First-principles data

* Y₄BiAsTe₂ [No. 10], neutral vacant As site, relative to the pure elements, supercell of 32 atoms: DFT (r2SCAN) E_f 4.76 eV
* MgCoZn₁₁ [No. 2], neutral vacant Zn site (next to 1 Co, 1 Mg and 12 Zn), relative to the pure elements, supercell of 26 atoms: AM05 (remark: doubtful: it includes the strain energy of another functional's geometry) E_f 0.72 eV
* Ba₂Ir₃AgSn₄ [No. 115], neutral Ir self-interstitial, relative to the pure elements, supercell of 30 atoms: DFT (PBEsol) E_f 1.25 eV
* SrBi₂HfO₆ [No. 146], neutral interstitial Li, relative to the pure elements, supercell of 30 atoms: optPBE-vdW (remark: doubtful: it includes the strain energy of another functional's geometry) E_f 0.23 eV
* BaCuBi [P63/mmc], neutral Cu vacancy, 24-atom cell, from the pure elements: r²SCAN+SOC E_f -0.24 eV
* Fe3Co8Ga5 [R-3m], neutral Fe vacancy (site 1 of 2), 48-atom cell, from the pure elements: DFT (PBEsol) E_f 2.12 eV
* Sr₂Sb₂O₂S₃ [No. 12], neutral O self-interstitial, relative to the pure elements, supercell of 27 atoms: r²SCAN+rVV10 E_f -1.06 eV
* Fe₄PtPd₃ [No. 51], neutral Pt-on-Pd antisite (site 3 of 3), relative to the pure elements, supercell of 32 atoms: DFT (r2SCAN) E_f -0.43 eV
* Sr₄SbTe₃ [No. 221], neutral vacant Sr site (next to 6 Te), relative to the pure elements, supercell of 32 atoms: DFT (r2SCAN) E_f 6.26 eV
* Sr₂ZnGa₄Ge₃ [No. 115], neutral Ge-on-Ga antisite (site 3 of 3), relative to the pure elements, supercell of 30 atoms: DFT (PBEsol) E_f 0.24 eV
* TiNbAlN [No. 187], neutral Ti self-interstitial, relative to the pure elements, supercell of 32 atoms: DFT (PBEsol) E_f 3.81 eV
* pyrope (Mg₃Al₂Si₃O₁₂), neutral vacant O site, relative to the pure elements, supercell of 80 atoms: hybrid DFT (HSE06) (remark: doubtful: it includes the strain energy of another functional's geometry) E_f 6.16 eV
* Ga2Al3P5 [I-4m2], neutral O interstitial, 50-atom cell, from the pure elements: r²SCAN+D4 E_f -1.98 eV
* cubic perovskite KCuF₃, neutral vacant Cu site, relative to the pure elements, supercell of 40 atoms: r²SCAN+rVV10 E_f 2.14 eV
* TiNbWN₃ [No. 174], neutral W-on-Ti antisite, relative to the pure elements, supercell of 36 atoms: DFT (r2SCAN) E_f 3.17 eV
* MgPd₇As₂Te₂ [No. 139], neutral Te-on-Pd antisite (6-fold site), relative to the pure elements, supercell of 24 atoms: PET-OMat-S (machine-learned potential) E_f 1.85 eV
* MgScNO [No. 123], neutral vacant Mg site, relative to the pure elements, supercell of 32 atoms: SevenNet-0 (machine-learned potential) E_f 2.45 eV
* Ba₃Cr₂S₆ [No. 167], neutral vacant Ba site, relative to the pure elements, supercell of 44 atoms: DFT (PBEsol) (remark: not the ground state) E_f 4.98 eV
* Y4SnPTe2 [P2/m], neutral Y-on-Sn antisite, 32-atom cell, from the pure elements: DFT (r2SCAN) E_f 4.69 eV
* HfSn₂GeO₈ [No. 8], neutral vacant O site (site 7 of 8), relative to the pure elements, supercell of 36 atoms: DFT (PBEsol) E_f 3.98 eV
* La₃CdAlS₇ [No. 173], neutral Cd self-interstitial, relative to the pure elements, supercell of 24 atoms: DFT (r2SCAN) E_f 2.88 eV
* EuC₂ [No. 139], neutral vacant Eu site, C-rich environment, 24 atoms per supercell: SevenNet-l3i5 (machine-learned potential) E_f 4.34 eV
* Fe₂Co₂PtNi [No. 156], neutral Co-on-Pt antisite, relative to the pure elements, supercell of 36 atoms: hybrid DFT (HSE06) (remark: doubtful: it includes the strain energy of another functional's geometry) E_f -0.01 eV
* HfPd₂Si₂ [No. 139], neutral Si-on-Pd antisite, relative to the pure elements, supercell of 25 atoms: DFT (r2SCAN) E_f 1.83 eV